rutile NbO₂ (P4₂/mnm); revPBE; electronic density of states near the Fermi level (within about 0.2 eV): 0.528 states/eV per atom
LaPdInGa (Cmmm), in the LaNiInGa lattice; rSCAN; electronic density of states near the Fermi level (within about 0.2 eV): 0.589 states/eV per atom
TaInS₂ (P6̄m2); DFT-PBEsol; electronic density of states near the Fermi level (within about 0.2 eV): 0.315 states/eV per atom; ⟨v_F⟩: 5.120 10⁵ m/s
Ni4Sn3Si (Pm), +3% biaxial strain in the (010) plane, other dimensions held; rSCAN; electronic density of states near the Fermi level (within about 0.2 eV): 0.333 states/eV per atom
PtAu (R3̄m), +1.6% (0001) biaxial strain, out-of-plane dimension fixed; optB88-vdW; electronic density of states near the Fermi level (within about 0.2 eV): 0.626 states/eV per atom; ⟨v_F⟩: 5.999 10⁵ m/s
fcc W; DFT-PBEsol; electronic density of states near the Fermi level (within about 0.2 eV): 1.254 states/eV per atom
ReZn (Pm3̄m); DFT-r2SCAN; electronic density of states near the Fermi level (within about 0.2 eV): 0.833 states/eV per atom; ⟨v_F⟩: 5.818 10⁵ m/s
Ge₂SbGaTe₅ (P3m1), -1.6% isotropic strain within the (0001) plane; rev-vdW-DF2 (remark: doubtful); electronic density of states near the Fermi level (within about 0.2 eV): 0.335 states/eV per atom; energy relative to the unstrained structure: 3.348 meV/atom